Calculated properties

- Sr₃Ag₂ (R-3, no. 148): DFT-r2SCAN elastic modulus c15 -0.3 GPa
- Ca₂YPtO₆ (P2₁/c, no. 14): DFT-r2SCAN elastic modulus c11 220 GPa, elastic modulus c12 134 GPa, elastic modulus c13 91.2 GPa, elastic modulus c22 261 GPa, elastic modulus c23 92.9 GPa, elastic modulus c33 256 GPa
- Y₃Sc₃RhSi₂ (Amm2, no. 38): DFT-r2SCAN elastic modulus c44 47.0 GPa, elastic modulus c55 60.3 GPa, elastic modulus c66 59.6 GPa
- KBr (Pm-3m): r2SCAN+rVV10 elastic modulus c11 49.1 GPa, elastic modulus c12 7.2 GPa, elastic modulus c44 8.0 GPa
- La₃Ir₂In₄ (P-6, no. 174): DFT-r2SCAN elastic modulus c11 114 GPa, elastic modulus c12 51.3 GPa, elastic modulus c13 73.9 GPa, elastic modulus c33 114 GPa, elastic modulus c44 42.9 GPa
- Ca₄SnS₅ (I4/mmm, no. 139): DFT-r2SCAN elastic modulus c11 113 GPa, elastic modulus c12 46.8 GPa, elastic modulus c13 22.8 GPa, elastic modulus c33 135 GPa, elastic modulus c44 28.3 GPa, elastic modulus c66 57.8 GPa
- Ba2Zn3Sn4Ge (P-4m2): DFT-r2SCAN elastic modulus c11 69.1 GPa, elastic modulus c12 47.8 GPa, elastic modulus c13 32.7 GPa, elastic modulus c33 83.2 GPa, elastic modulus c44 35.0 GPa, elastic modulus c66 23.3 GPa
- Sc₆As₂P₃Se (C2/m, no. 12): DFT-r2SCAN elastic modulus c11 212 GPa, elastic modulus c12 38.6 GPa, elastic modulus c13 42.0 GPa, elastic modulus c22 184 GPa, elastic modulus c23 70.1 GPa, elastic modulus c33 179 GPa